RPBE//rev-vdW-DF2 gives the reaction Cu(C2H4)* → Cu* + C2H4* on Al/Cu-terminated θ-CuAl2(101) (remark: this method puts whole depositions too far uphill) a reaction energy for separately adsorbed reactants and products of 0.16 eV.

r2SCAN+rVV10 predicts that Zn-Mo co-doped h-BN-like GaN (25% Zn, 8.33% Mo of cation sites), constrained to be planar (fully relaxed Ga32Zn12Mo4N48 supercell, one special quasi-random structure) (remark: not checked against measurements; an electronic state is unsure; a structure has almost no gap, so the k-mesh may be too coarse; a structure wasn't relaxed in its final electronic state) has an energy difference from the wurtzite phase, E − E_wurtzite of 327.4 meV per formula unit.

r2SCAN molecular dynamics predicts that the recoil ejection of Ru from the surface of Ru(0001), with a full layer of H in fcc hollows (kick along the outward normal to the Ru atom, which has 9 Ru-Ru and 3 Ru-H bonds to the surface and lies 1.04 Å below the highest atom, 1.01 nm² cell at 0 K) (remark: not checked against measurements) has an est. post-escape outward K.E. of Ru (recoil energy 8.639 eV) of 0.26 eV and an est. post-escape outward K.E. of Ru (recoil energy 11.83 eV) of 3.49 eV.

RPBE on r2SCAN+rVV10 geometries predicts that single Sc atom on unsupported 1H-phase MoTe2 monolayer with one Mo atom removed (remark: not checked against measurements; leaving the opening costs more) has a trans-sheet penetration energy barrier measured from the deepest adsorption or binding site of 4.34 eV.

RPBE ΔSCF on r2SCAN+rVV10 geometries predicts that a surface Co atom (bonded to 7 Si, and to W of the adsorbate; 0.4 Å below the adsorbate-free surface's top heavy atom) beside intact adsorbed WCl5 on pristine CoSi2(111) terminated by a complete Si–Co–Si triple layer (surface coverage 0.91 nm⁻²) (remark: its lab check passed, but had no case like this; may be in another magnetic state; its calibration, in a metal, may not carry over; at best metastable, as a reacted form is lower) has a Co 2p3/2 core-level binding energy relative to E_F (calibrated against one experimental peak) of 778.69 eV.

binary-encounter-Bethe (BEB) theory on G0W0 levels//ωB97X-D3(BJ) predicts that gaseous SbO(OH) (name: hydroxooxoantimony) (remark: not checked against measurements) has a Maxwellian EII rate coefficient at kT_e = 2 eV of 1.8e-16 m³/s, a Maxwellian EII rate coefficient at kT_e = 3 eV of 1.6e-15 m³/s, a Maxwellian EII rate coefficient at kT_e = 5 eV of 1.1e-14 m³/s and a Maxwellian EII rate coefficient at kT_e = 10 eV of 5.5e-14 m³/s.

RPBE ΔSCF on r2SCAN+rVV10 geometries gives an S atom (bonded to 4 W of the surface) of reacted SOCl2 (split into S (on W), O (on W) and 2 × Cl (on W)) on bare W(110) (coverage 0.88 per nm²) (remark: its lab check passed, but had no case like this; other products may be lower) a S 2p3/2 core-level binding energy relative to E_F (calibrated against one experimental peak) of 162.01 eV.

DD-RSH-CAM predicts that the Cd_Mg defect in rutile MgF2 (remark: this charge state isn't settled) has a closest cadmium–fluorine distance, charge state -2 of 2.46 Å and a Δr(Cd) from the lattice site, q = -2 of 0.76 Å.